DFT results

According to DFT-HSE06, HfZrSi2O8 [I-4] (-1% uniaxial strain along [001]) has a calculated bandgap of 6.2 eV.
According to LAK, WNbO4 [Cmmm] (remark: doubtful: it includes the strain energy of another functional's geometry) has a formation energy from the elements of -2.3 eV per atom.
According to PBE+D3(BJ), In3Ga3AlSb7 [R3m] (remark: doubtful: it includes the strain energy of another functional's geometry) has a formation energy from the elements of -0.1 eV per atom.
According to PET-MAD-S 1.6 (machine-learned potential), PbHfO2S [P4/mmm] (at 9 GPa) has a cell volume per atom of 16 Å³ per atom.